{"formula": "pristine (101) facet of anatase TiO2", "case": "surface Ti atom (bonded to 5 O, and to Cl of the adsorbate; 0.8 Å below the adsorbate-free surface's top heavy atom; one of 2 alike) beside intact adsorbed MoOCl4, coverage 0.86 per nm²", "xc": "HSE06 ΔSCF on r2SCAN+rVV10 geometries", "remark": "its lab check passed, but had no case like this; partly dissociated, with a bond stretched by over 18%; at best metastable, as a reacted form is lower; less sure for a transition metal in a compound", "Ti 2p3/2 relative binding energy (substrate line set to zero) [eV]": -0.15}
{"formula": "clean (100) surface of TiN", "case": "surface Ti atom (bonded to 5 N, and to Cl of the adsorbate; 0.1 Å above the adsorbate-free surface's top heavy atom; one of 2 alike) beside reacted SOCl2 (split into OS (on Ti) and 2 × Cl (on Ti)), coverage 0.86 per nm²", "xc": "r2SCAN ΔSCF on r2SCAN+rVV10 geometries", "remark": "its lab check passed, but had no case like this; other products may be lower", "Ti 2p3/2 relative binding energy (substrate line set to zero) [eV]": 0.60, "initial-state contribution to the Ti 2p3/2 core-level shift relative to the substrate peak [eV]": 0.66, "Ti 2p3/2 final-state shift vs. the substrate line [eV]": -0.06}
{"formula": "bare, unpassivated (001) surface of the C54 polymorph of TiSi2", "case": "surface Ti atom (bonded to 7 Si, and to O of the adsorbate; 0.1 Å above the adsorbate-free surface's top heavy atom) beside intact adsorbed SiMe3(OMe), coverage 0.64 per nm²", "xc": "RPBE ΔSCF on r2SCAN+rVV10 geometries", "remark": "its lab check passed, but had no case like this; the thin slab distorts; the surface is metastable, as it has a lower form; at best metastable, as a reacted form is lower; a bond of the surface opens", "Ti 2p3/2 relative binding energy (substrate line set to zero) [eV]": 0.68}